Computed values

crystal, symmetry, case, method, "calculated direct gap Eg,dir [eV]", measured
ordered CaHf₀.₅Zr₀.₅O₃, No. 225, P = 3 GPa, HSE06@PBE, 5.424, -
ordered InSe₀.₇₅S₀.₂₅, No. 156, -, PBE+D3, 0.330, -
HfSiO4, P312, -, r2SCAN, 5.354, -
orthorhombic perovskite barium metatitanate, -, -, HSEsol, 4.299, "BaTiO3 (P4mm): smallest direct gap = 3.05 eV (298 K, optical absorption)"
B₃As₂Sb, No. 44, fixed B₃P₂Sb cell, WC, 1.231, -
Pb3SeO6, Cmcm, -, vdW-DF-C09, 2.017, -
15R-zinc monosulfide, -, P = 3 GPa, r2SCAN, 3.002, "ZnS (β, F-43m) at ambient pressure: band gap = 3.54 eV (300 K)"
Hf2ZrSiO8, Cm, on the lattice of Hf2ZrTiO8, HSE06, 4.749, -